First-principles data

[BLYP] B20 MnSi (P213), (001) surface, 4.5 Å film (remark: doubtful: it includes the strain energy of another functional's geometry): γ_surf = 1.40 J/m²
[GGA-PBE] NiAl (R-3m), (11-20) surface, 5.4 Å film (remark: doubtful: it includes the strain energy of another functional's geometry): γ_surf = 1.68 J/m²
[TPSS] monoclinic ordered Sb2Se1.5Te1.5 (C2/m): calculated bandgap = 0.26 eV [experimental value: Sb2Se1.5Te1.5 (alloy): optical gap 0.09 eV (optical properties)]
[PET-MAD-S 1.6 (machine-learned potential)] tetragonal SrLaBi (I4/mmm) (remark: without LO-TO splitting): highest Γ-point phonon frequency = 118 cm⁻¹
[HSE] rhombohedral ordered In0.5Ga0.5P0.25As0.75 (R3m), Ge atom occupying an As lattice site (next to 1 Ga and 3 In), doped with 16.7% germanium (remark: doubtful): total magnetization of the cell = 0.000 Bohr magnetons, largest atomic spin magnetic moment = 0.000 Bohr magnetons
[GGA-PBEsol] ZrSe2, free-standing 2D crystal: E_vac − E_CBM = 5.26 eV
[GGA-PBEsol] Pb2Cd2Sn2TeSe5 (Cm): mixing energy relative to PbCdSnTe3 and PbCdSnSe3 in the Cm structure = 2.150 meV per atom
[GGA-PBEsol] monoclinic ordered Sc0.5In0.5N (P2/m), neutral In vacancy (site 2 of 2), 24-site supercell, all Δμ = 0 relative to the elemental phases: ΔE_f = 4.88 eV
[rev-vdW-DF2] 3R-WS2 (R3m), free-standing 2D crystal, 2 monolayers (remark: doubtful): E_vac − E_CBM = 3.98 eV
[DFT-LDA] tetragonal TaNb2C3(001) (I4/mmm), 13.4 Å thick film (remark: doubtful: it includes the strain energy of another functional's geometry): γ_surf = 1.80 J/m²
[GGA-PBE] rhombohedral ordered AlP0.8As0.2 (R3m), neutral Al vacancy (site 3 of 5), 30-atom supercell: mean outward displacement of first-shell atoms from the defect site = -0.085 Å, max. displacement of host atoms = 0.284 Å
[GGA-PBEsol] tetragonal Zr2Fe(101) (I4/mcm), 8.3 Å thick film: nearest-neighbor distance averaged over all atoms = 2.511 Å, slab thickness between the outermost nuclei = 6.776 Å, shortest interatomic distance = 2.455 Å